DFT results

- pyridine adsorbed on α-quartz SiO2(0001) with 9.7 geminal silanols per nm², coverage 0.70 per nm², intact: rev-vdW-DF2//r2SCAN+rVV10 (remark: the same calculation in r2SCAN+rVV10 missed its lab check) adsorption energy (negative if bound) -0.64 eV